Simulation summary

r2SCAN meta-GGA predicts that Pb6STe5 (C2/m) has a volume of 33 Å³ per atom.